- Y3Ga11 (Immm): DFT-r2SCAN G 31.3 GPa, E-modulus 82.5 GPa, Poisson's ratio σ 0.32, ρ 6.49 g/cm³, bulk modulus −V(∂P/∂V) 76.4 GPa, universal anisotropy 1.1
- Sc$_6$C$_2$O$_2$N (C2/m, monoclinic): DFT-r2SCAN G 113 GPa, E-modulus 272 GPa, Poisson's ratio σ 0.20, ρ 3.95 g/cm³, bulk modulus −V(∂P/∂V) 152 GPa, universal anisotropy 0.10
- MnV$_2$Te$_6$ (C2/m, monoclinic): r2SCAN+rVV10 G 17.5 GPa, E-modulus 45.0 GPa, Poisson's ratio σ 0.29, ρ 6.51 g/cm³, bulk modulus −V(∂P/∂V) 33.2 GPa, universal anisotropy 1.7
- CaPd$_5$P (P4/mmm, tetragonal): DFT-r2SCAN G 49.1 GPa, E-modulus 131 GPa, Poisson's ratio σ 0.34, ρ 8.89 g/cm³, bulk modulus −V(∂P/∂V) 135 GPa, universal anisotropy 1.0
- In3PS3 (Pmn21): r2SCAN+rVV10 G 14.8 GPa, E-modulus 38.6 GPa, Poisson's ratio σ 0.30, ρ 4.27 g/cm³, bulk modulus −V(∂P/∂V) 32.1 GPa, universal anisotropy 3.3; vs experiment: In3PS3 (cubic): density 4.99 g/cm³
- BaMn3(PO4)3 (Imma): r2SCAN+U G 45.3 GPa, E-modulus 119 GPa, Poisson's ratio σ 0.31, ρ 3.98 g/cm³, bulk modulus −V(∂P/∂V) 103 GPa, universal anisotropy 0.28
- Pt2Bi (C2/m): DFT-r2SCAN G 18.9 GPa, E-modulus 52.5 GPa, Poisson's ratio σ 0.39, ρ 15.8 g/cm³, bulk modulus −V(∂P/∂V) 58.2 GPa, universal anisotropy 3.9
- omeiite (OsAs2) (Pnnm): DFT-r2SCAN G 134 GPa, E-modulus 322 GPa, Poisson's ratio σ 0.20, ρ 11 g/cm³, bulk modulus −V(∂P/∂V) 178 GPa, universal anisotropy 0.45; vs experiment: density 11.191 g/cm³ (loellingite)
- LaRu$_6$Ge$_3$Si (P$\bar{6}$m2, hexagonal): DFT-r2SCAN G 91.2 GPa, E-modulus 238 GPa, Poisson's ratio σ 0.30, ρ 9.63 g/cm³, bulk modulus −V(∂P/∂V) 202 GPa, universal anisotropy 0.20
- PdGaAl (F-43m): DFT-r2SCAN G 27.9 GPa, E-modulus 77.6 GPa, Poisson's ratio σ 0.39, ρ 6.56 g/cm³, bulk modulus −V(∂P/∂V) 119 GPa, universal anisotropy 0.30
- CsKTe$_5$ (Cm, monoclinic): r2SCAN+rVV10 G 8.6 GPa, E-modulus 22.1 GPa, Poisson's ratio σ 0.29, ρ 4.87 g/cm³, bulk modulus −V(∂P/∂V) 17.1 GPa, universal anisotropy 1.9
- Ru$_5$GaAl$_4$ (P4/mmm, tetragonal): DFT-r2SCAN G 115 GPa, E-modulus 295 GPa, Poisson's ratio σ 0.28, ρ 8.52 g/cm³, bulk modulus −V(∂P/∂V) 223 GPa, universal anisotropy 0.19